Simulation summary

- α-quartz SiO2, interstitial silicon (Si_i), ground-state structure at each charge state q: DFT-HSE06 (remark: a doubtful state; not checked against measurements) (2+/+) defect level above the top of the valence band 3.82 eV
- BF3(ads) on clean Co(0001), adsorbed as the whole molecule, 1.19 per square nanometre: r2SCAN+rVV10 minimum nonbonded F(ads)···Co(surf) distance 3.03 Å, largest change in B-F bond length on adsorption 0.005 Å